{"compound": "hexagonal ordered W₀.₅Mo₀.₅Ru₃", "space_group": "P6̄m2, #187", "method": "WC", "DOS within ~0.4 eV of EF [states/eV per atom]": 1.000}